Compound; Space group; Case; Functional; Remark; Result
SrCa2Ir; Pnma; spin-orbit: if heavy; the Boltzmann equation for a metal (on r2SCAN's electron-phonon coupling, with PBEsol's spin-orbit correction); -; "phonon-limited resistivity at 300 K in r2SCAN, with any correction for spin-orbit coupling 56.51 μΩ cm; phonon-limited resistivity at 300 K along the best direction 41.63 μΩ cm; ratio of the highest to the lowest resistivity by direction 2.03; mean free path of electrons at 300 K in r2SCAN, with any correction for spin-orbit coupling 7.4 nm; Drude lifetime of the electrons at 300 K in r2SCAN, with any correction for spin-orbit coupling 19.8 fs; resistivity at 300 K of a square wire 8 nm wide in r2SCAN, with any correction for spin-orbit coupling 71.7 μΩ cm"
monoclinic Bi₂NiTcO₆; C2/c, monoclinic; -; r2SCAN+U; -; "free path beyond which half of the heat is carried at 300 K by the Boltzmann equation in r2SCAN+U 24.5 nm; share of the heat-carrying phonons' scattering that is by four-phonon collisions at 300 K by the Boltzmann equation in r2SCAN+U 16.5 %"
orthorhombic MnVSbO₆; Pbcn, orthorhombic; -; derived from Berry phases for the Born charges (r2SCAN+U); -; largest principal Born charge of V 5.38 e
CaCu2In; Fm-3m; -; r2SCAN, for the best-conducting or the mean polarisation; above a zero of ε1 at 3.91 eV that is too damped to count; energy of the lowest plasmon for the best-conducting or the mean polarisation 11.85 eV